Calculated properties

According to r2SCAN, oxygen vacancy in amorphous In–Ga–Zn–O (In:Ga:Zn = 1:3:2) (remark: a learned potential made the glass; not checked against measurements; the RPA puts such levels lower in energy) has a σ over samples of E(+2/0), each charge state at its most stable site of 0.18 eV.
According to HSE06, an O vacancy in amorphous In-Zn oxide (In:Zn = 1:5) (remark: a learned potential made the glass; not checked against measurements; the RPA puts such levels lower in energy; some of its traps are shallow in r2SCAN, and may ionise in a larger cell) has a σ over samples of E(+2/0), each charge state at its most stable site of 0.20 eV.
At the HSE06 (relaxed in HSE06) level, H interstitial in amorphous InGaZnO4 (remark: a learned potential made the glass; not checked against measurements; the RPA puts such levels lower in energy; some of its traps are shallow in r2SCAN, and may ionise in a larger cell) shows a σ over samples of E(+1/-1), each charge state at its most stable site of 0.17 eV.
At the DD-PBE0 level, oxygen vacancy in amorphous In–Ga–Zn–O (In:Ga:Zn = 5:1:3) (remark: a learned potential made the glass; not checked against measurements; some of its traps are shallow in r2SCAN, and may ionise in a larger cell) shows a σ over samples of E(+2/0), each charge state at its most stable site of 0.11 eV.